BEEF-vdW on rescaled rev-vdW-DF2 geometries run on Cl in place of one Rh atom 4.3 Å below the Al/Rh-terminated RhAl(110) surface (remark: the same calculation in rev-vdW-DF2 missed its lab check on pure metals) finished: substitution energy (Cl taken from gaseous HCl minus ½ H2, Rh returned to solid Rh) = 5.59 eV
r2SCAN+rVV10 on rescaled rev-vdW-DF2 geometries run on Al in place of one Mo atom 4.0 Å below the stepped Mo(321) surface (remark: the same calculation in rev-vdW-DF2 missed its lab check on pure metals) finished: substitution energy (Al taken from solid Al, Mo returned to solid Mo) = -0.56 eV